Calculated properties

With PBEsol, we obtain for the tantalum niobium vanadium oxide Ta2NbVO10 (Pm) a hole effective mass (harmonic mean over directions) of 1.913 m_e.